With DFT-PBEsol, we obtain for Al2PAs [P3m1] a static dielectric constant of 11.0. Calculations on cubic Cu1 Ta1 Ti1 W1 [F-43m] with SCAN+rVV10 yield a volume of 15.2 Å³ per atom. With DFT-PBEsol, we obtain for monoclinic Ag2 C4 K1 N4 Na1 [P2/m] (at a pressure of 6 GPa) a volume of 14.5 Å³ per atom. With PBEsol+SOC, we obtain for hexagonal Ni3 Sb1 [P63/mmc] a density of states within about 0.2 eV of the Fermi level of 0.779 states/eV per atom. With RS-DDH, we obtain for orthorhombic Sb2Se3 [Pnma] (-3% biaxial strain in the (100) plane) a calculated smallest direct gap of 1.219 eV. In the lab, unstrained Sb2Se3 (Pnma) shows a smallest direct gap of 1.22 eV. With DFT-PBEsol, we obtain for hexagonal Au1 Zn1 Zr1 [P63/mmc] (remark: without LO-TO splitting) a highest zone-center phonon of 244 cm⁻¹. With vdW-DF2, we obtain for BaCuGe3 [I4mm] a formation energy of -0.31 eV per atom. Calculations on CoCu2In2 [P3m1] (at 8 GPa) with DFT-PBEsol (remark: without LO-TO splitting) yield a highest zone-center phonon of 254 cm⁻¹. With PET-OMAD-S (machine-learned potential), we obtain for tetragonal Ca1 N1 Nb1 O2 [P4mm] a bulk modulus of 103 GPa. Calculations on orthorhombic O5 Ta2 [Cmmm] (+3.6% shear deformation between [100] and [010]) with DFT-PBEsol yield a mean distance to the nearest neighbour of 1.931 Å, a shortest distance from Ta to its first shell of neighbours of 1.903 Å and a longest distance from Ta to its first shell of neighbours of 2.192 Å. Calculations on Tl3VSe4 [I-43m] (+1.5% biaxial strain in the (111) plane) with DFT-HSE06 yield a calculated band gap of 2.35 eV. Calculations on trigonal Ba1 Br6 Ca2 [P-31m] (+2.4% axial strain in the [0001] direction) with DFT-PBEsol yield a volume of 35.9 Å³ per atom. Calculations on tetragonal Al1 Be1 Se4 Tl1 [I-4] with PET-OMAD-S (machine-learned potential) yield a formation energy of -0.56 eV per atom. Calculations on ScTiPd4Al2 [P4/mmm] with DFT-HSE06 yield a formation energy of -1.01 eV per atom. With HSE12s, we obtain for hexagonal Al1 Cu3 Ni2 [P6/mmm] a lowest optical phonon at the zone centre (negative if imaginary) of -107.6 cm⁻¹. Calculations on monoclinic O4 Sn3 [P21/c] (+1% axial strain in the [001] direction) with rVV10 yield an energy relative to the unstrained cell of 0.357 meV/atom and a uniaxial stress, positive in tension of 0.701 GPa. Calculations on V2Pd [P4/nmm] with DFT-PBEsol yield a formation energy of -0.19 eV per atom. With rev-vdW-DF2, we obtain for orthorhombic Ag2 Hf1 Se3 [Imm2] a bulk modulus of 46 GPa. Calculations on AlB2-type CrB2 [P6/mmm] with RPA@PBEsol (remark: doubtful: it includes the strain energy of another functional's geometry) yield a formation energy of -0.32 eV per atom. Experiment gives it a formation enthalpy of -31 kcal/mol (C32, hexagonal). With DFT-r2SCAN, we obtain for monoclinic S1 Se2 Te3 Zn6 [Pm] a mean distance from Zn to its 4 nearest neighbours of 2.535 Å. With PET-OMat-S (machine-learned potential), we obtain for tetragonal Ag5 Hf1 [P4/mmm] a lowest optical phonon at the zone centre (negative if imaginary) of 51.61 cm⁻¹. Calculations on In4AlAsP4 [R3m] with DFT (LDA) (remark: doubtful: it includes the strain energy of another functional's geometry) yield a formation energy of -0.27 eV per atom. With PBEsol+SOC, we obtain for tetragonal Ir1 Mo1 [P4/mmm] (remark: without LO-TO splitting) a highest zone-center phonon of 172 cm⁻¹. With vdW-DF2, we obtain for monoclinic Na2 O4 Sb1 Y1 [P2/m] a bulk modulus of 76 GPa.